Calculated properties

formula  symmetry  system  method  remark  result
Ti6PdAu  Pm-3  platinum on the palladium site, 1/4 substitution  HSE06  -  near-Fermi-level density of states (DOS, window half-width ≈ 0.4 eV) 0.795 states/eV per atom
yttrium selenide fluoride  P-6m2  zirconium on the yttrium site, 1/8 substitution  r2SCAN  -  unit-cell edge length a 3.973 angstrom; c lattice constant 3.950 angstrom; mean dopant-site bond length (CN = 3) 2.240 angstrom; volume change per atom -1.481 %
Nb3IrPt2  P4/mmm  (110) surface, 4.0 Å film  vdW-DF-C09  doubtful: it includes the strain energy of another functional's geometry  surface energy γ 3.10 J/m²
HfTiSe2Te2  P3m1  arsenic on the tellurium site (site 1 of 4), 1/12 substitution  r²SCAN+D3(BJ)  -  unit-cell edge length a 3.738 angstrom; c lattice constant 25.80 angstrom; mean dopant-site bond length (CN = 3) 2.603 angstrom; volume change per atom -0.693 %
InGa2Al3Sb6  Pm  thallium on the gallium site (site 1 of 2), 1/8 substitution  HSE06  doubtful: it includes the strain energy of another functional's geometry  substitutional energy 0.76 eV
Co3Si  P63/mmc  Re substituting for Co, 1 in 18  r2SCAN  -  near-Fermi-level density of states (DOS, window half-width ≈ 0.4 eV) 1.052 states/eV per atom
Zr2Ti3NbN6  P3m1  neutral Nb-on-Ti antisite (site 3 of 3), 48-atom cell, from the pure elements  PBEsol  -  formation enthalpy 1.30 eV
Ca2AsI  R-3m  neutral iodine self-interstitial, 28 atoms per supercell  PBEsol  -  calculated width of the largest electronic gap close to EF 1.276 eV; calculated gap between the highest occupied and lowest unoccupied levels 0.279 eV
La8As5P  I-4  antimony on the arsenic site (site 2 of 2), 20% Sb doping  TM  -  near-Fermi-level density of states (DOS, window half-width ≈ 0.4 eV) 0.801 states/eV per atom
BaAgVTe3  P2_1/m  (001)-oriented surface, 9.5 Å thick film  PBEsol  -  vacuum work function 4.68 eV
fergusonite LuNbO4  C2/c  Dy substituting for Lu, 25% Dy  HSE06  -  calculated gap between the highest occupied and lowest unoccupied levels 5.136 eV; total magnetization of the cell 5 μ_B; highest spin magnetic moment among all atomic sites 4.911 μ_B
CoNi7Ge4  Pm  silver on the nickel site (site 2 of 7), 1/14 substitution  HSE06  -  substitutional energy 1.82 eV
Cu4Zn8Sn  C2/m  -  BEEF-vdW  -  near-Fermi-level density of states (DOS, window half-width ≈ 0.4 eV) 0.294 states/eV per atom
KEuPdO3  C2/m  (100)-oriented surface, 18.9 Å thick film  HISS  -  EA 1.47 eV
Mg5Pt3  I4/mcm  -  HISS  -  near-Fermi-level density of states (DOS, window half-width ≈ 0.4 eV) 0.299 states/eV per atom
Nb2WMo  P4/mmm  -  HISS  -  near-Fermi-level density of states (DOS, window half-width ≈ 0.4 eV) 0.630 states/eV per atom